Task: estimate the PBEsol on HSE06 geometries result for Au on Zr's site in monoclinic ZrO2 in P21/c (charge -2, spin 1/2, about C1 symmetry, nucleus: O with 1 Au at 2.09 Å and 3 Zr at 2.09 to 2.24 Å, 2.09 Å from the atom with the most spin).
Answer: ¹⁷O A_iso -43.8 MHz, ¹⁷O dipolar hyperfine coupling T (A∥ = a_iso + 2T) -12.5 MHz, ¹⁷O quadrupole coupling constant -3.14 MHz and spin density integrated over the atom's Voronoi cell 0.081 electrons

Q: What does hybrid DFT (HSE06) give for the C_Al–Zn_Al center in sapphire (aluminum(III) oxide) (charge +1, spin 1/2, about C1 symmetry, nucleus: O with 2 Al at 1.83 to 1.91 Å and 1 Zn at 1.94 Å, with the most spin)?
A: The ¹⁷O A_iso is -51.4 MHz, the ¹⁷O dipolar hyperfine coupling T (A∥ = a_iso + 2T) is -123 MHz, the ¹⁷O quadrupole coupling constant is -13.4 MHz, the asymmetry parameter η is 0.08, the spin density integrated over the atom's Voronoi cell is 0.794 electrons and the l = 0 projected spin population in the atom's PAW sphere is 0.012 electrons.

Task: estimate the PBEsol on HSE06 geometries result for the N_O–Sn_Hf center in monoclinic hafnium(IV) oxide (charge +2, spin 1/2, on the O site with 3 Hf at a mean 2.08 Å, about C1 symmetry, nucleus: O with 3 Hf at 2.05 to 2.11 Å, 2.71 Å from the atom with the most spin).
Answer: ¹⁷O A_iso -7.84 MHz, ¹⁷O dipolar hyperfine coupling T (A∥ = a_iso + 2T) -6.32 MHz, ¹⁷O quadrupole coupling constant -0.71 MHz and spin density integrated over the atom's Voronoi cell 0.039 electrons